Computed values

Within PBEsol, Y_Ta at the 1/2⟨111⟩ screw dislocation in elemental tantalum [Im-3m] (Burgers vector 1/2⟨111⟩, line along ⟨111⟩, one defect per 8.5 Å of line) is found to have a distance from Y to its nearest atom (at the core) of 2.88 Å, a Löwdin charge of Y (at the core) of -0.35 e, a distance of its best site from the core's centre of 1.4 Å and an excess Voronoi volume of its best site in the clean core of 2.5 %.
Within r2SCAN, an interstitial metal impurity, Y, in hydrogenated amorphous Si with 10 at.% H (charge +1, mean over cells' lowest sites) (remark: this method missed its lab check; a learned potential made the glass) is found to have a distance from Y to its nearest atom of 2.59 Å.
Within r2SCAN, Y substituting for Ga at a mixed (a+c) threading dislocation in gallium mononitride [P6_3mc] (Burgers vector 1/3⟨11-23⟩, line along [0001], glide plane (1-100), lowest core structure found, one defect per 10.4 Å of line) is found to have a distance from Y to its nearest atom (in the bulk, charge 0) of 2.18 Å, a Löwdin charge of Y (in the bulk, charge 0) of 1.07 e and a relaxation volume (in the bulk, charge 0) of 11.4 Å³.